DFT results

Within r²SCAN, the 96 O atoms in amorphous Ga-Zn oxide (Ga:Zn = 2:1) (defect-free, quenched sample 1) (remark: not checked against measurements; a learned potential made the glass) is found to have a std dev of initial-state ΔBE(O 1s) over atomic sites of 0.41 eV, a minimum minus mean O 1s binding energy in the initial-state approximation of -0.83 eV and a max. initial-state O 1s BE shift (vs. the mean of these O atoms) of 0.99 eV. The 98 O atoms in amorphous In-Ga-Zn-O (In:Ga:Zn = 2:2:1) (defect-free, quenched sample 6) was studied in r²SCAN (remark: not checked against measurements; a learned potential made the glass), where its std dev of initial-state ΔBE(O 1s) over atomic sites equals 0.32 eV, its minimum minus mean O 1s binding energy in the initial-state approximation equals -0.91 eV and its max. initial-state O 1s BE shift (vs. the mean of these O atoms) equals 0.91 eV. Within r²SCAN, the 96 O atoms in amorphous In-Ga-Zn-O (In:Ga:Zn = 3:1:2) (defect-free, quenched sample 5) (remark: not checked against measurements; a learned potential made the glass) is found to have a std dev of initial-state ΔBE(O 1s) over atomic sites of 0.31 eV, a minimum minus mean O 1s binding energy in the initial-state approximation of -0.71 eV and a max. initial-state O 1s BE shift (vs. the mean of these O atoms) of 0.76 eV. The 96 O atoms in amorphous In-Ga-Zn oxide (In:Ga:Zn = 1:3:2) (defect-free, quenched sample 7) was studied in r²SCAN (remark: not checked against measurements; a learned potential made the glass), where its std dev of initial-state ΔBE(O 1s) over atomic sites equals 0.35 eV, its minimum minus mean O 1s binding energy in the initial-state approximation equals -0.82 eV and its max. initial-state O 1s BE shift (vs. the mean of these O atoms) equals 0.91 eV.